| crystal | symmetry | case | theory | result |
|---|---|---|---|---|
| ScAlAs2 | P3m1 | - | HSE06+D3 | net moment 0.00 μB/atom |
| Sc2Co(100) slab | I4/mcm | no spin | GGA-PBE | work function 2.61 eV |
| VPS | Immm | (011) surface | GGA-PBE | surface energy 0.39 J/m2 |
| niobium(V) oxychloride | P-421m | - | r²SCAN+rVV10 | net moment 0.00 μB/atom |
| CaSiP2 | I-42d | - | HSE06 | calculated band gap 2.05 eV |
| Mg2GeSe4 | I-4 | - | r²SCAN+rVV10 | net moment 0.00 μB/atom |
| NaLiBa2H6 | Fm-3m | start: r²SCAN | G0W0@r²SCAN | least direct gap by G0W0 from r2SCAN 4.17 eV; excess of the least direct gap over the band gap by G0W0 from r2SCAN 0.00 eV |
| rubidium germanium tribromide | Cc | - | r²SCAN+rVV10 | density 3.90 g/cm³; cohesive energy 3.05 eV/atom |